compound  space group  system  method  remark  result
KLaTe2  R-3m  neutral La antisite on the K site, 28-atom cell  PBE  doubtful  total magnetization of the cell 0.329 μB; maximum spin magnetic moment on a single atom 0.048 μB
Pb2SSe  Pmmn  (100) surface, 8.6 Å film  PBE  -  ionization potential 4.69 eV
SnSi3C4  Cm  -  PBEsol  -  E_form 0.69 eV per atom
NbVO5  Pmn21  -  r2SCAN  doubtful: it includes the strain energy of another functional's geometry  E_form -2.57 eV per atom